According to r²SCAN, CrGaMn₂S₄ (space group P-3m1, no. 164) has a net spin moment of 0.0 Bohr magnetons per atom.
According to r²SCAN, ThNH (space group R-3m) has a bulk modulus B of 114 GPa.
At the r²SCAN level, Al₄Cr₃₁Rh₅ (space group P4/mmm, no. 123) shows a shear modulus G of 119 GPa and a Young's modulus of 270 GPa.
At the r2SCAN+rVV10 level, Ca₂CuIr (space group R3m, no. 160) shows a V/N of 27 Å^3/atom.
At the HSEsol level, calcium ferrite-type CaAl₂O₄ shows an enthalpy of formation of -3.2 eV atom⁻¹. In experiments on CaAl2O4 (P21/c), the formation enthalpy is -556.18 kcal/mol (298 K).
At the r²SCAN level, C₅Hf₂Ta₄ (space group C2/m, no. 12) shows a bulk modulus B of 259 GPa.
At the HSE06 level, Al₃Te₆Y (space group P-31c, no. 163) shows a calculated smallest valence-to-conduction band separation at the same k-point of 2.41 eV and a calculated band gap in the presence of spin-orbit coupling of 2.16 eV.
According to the study of doping limits (r2SCAN, against HSE06's band edges), AgLiO₄SiZn (space group Pc, no. 7) has a p-type pinning energy relative to the VBM of 0.85 eV, an n-type Fermi-level limit below E_C of 1.22 eV and a lower of the two doping limits, each measured into the gap from its band edge of 0.85 eV.
At the HSE06 level, Mg5Nb4O15 (space group P1) shows a calculated smallest valence-to-conduction band separation at the same k-point of 4.79 eV.
According to r²SCAN, In₂O₁₈Zn₁₅ (space group Amm2, no. 38) has a bulk modulus B of 149 GPa.
At the r²SCAN level, C₂HfTa (space group P6₃/mmc, no. 194) shows a V/N of 12 Å^3/atom.
At the r2SCAN+rVV10 level, AlAs₄Li (space group F222, no. 22) shows a V/N of 22 Å^3/atom.
At the r²SCAN level, LaLiO₆SrTe (space group Pc, no. 7) shows a V/N of 13 Å^3/atom.
According to r²SCAN, Cu₅Pt₂ (space group C2/m, no. 12) has a shear modulus G of 55 GPa and a Young's modulus of 152 GPa.
At the r2SCAN+rVV10 level, Ba₂Ge₅N₈(010) surface (space group Pmn2₁, no. 31) (against: water) (remark: about 1.1 eV more on a face of like energy) shows an ionization energy (IE) calculated with a semilocal XC functional of 4.04 eV and a semilocal electron affinity χ = E_vac − E_C of 1.47 eV.
At the HSE06 level, Ba₂In₂O₆Sr (space group I4/mmm, no. 139) shows a net spin moment of 0.0 Bohr magnetons per atom.